Computed values

| crystal | case | method | remark | result |
|---|---|---|---|---|
| the reaction cyclo[CCCH2CHCCCHCH]* → cyclo[CCCHCHCCCHCH]* + H* on Al/Ir-terminated IrAl(110) | - | harmonic transition-state theory on r²SCAN+rVV10//rev-vdW-DF2 | the same calculation in rev-vdW-DF2 missed its lab check on barriers | log₁₀ of the forward rate constant k_f (s⁻¹) at 200 °C 3.1; log₁₀ of the forward rate constant k_f (s⁻¹) at 300 °C 4.9; log₁₀ of the forward rate constant k_f (s⁻¹) at 400 °C 6.1; log10 of the backward rate constant in site⁻¹ s⁻¹ at 300 °C and unit coverages 1.7 |
| (0001)-oriented α-Al2O3 with a hydroxylated surface, 15.3 bridge-bonded OH per nm² | reaction O-H* + O-SiH2(NEt2)* → (O)2SiH2* + HNEt2 (later ligand exchange; following O-H* + SiH2(NEt2)2 → O-SiH2(NEt2)* + HNEt2; the grafted Si is bonded to one O of the surface), 1.37 nm² surface cell | RPBE//r²SCAN+rVV10 | not checked against measurements | reaction energy to separated products at the most favorable site found -0.51 eV; surface reaction energy excluding product desorption 0.61 eV |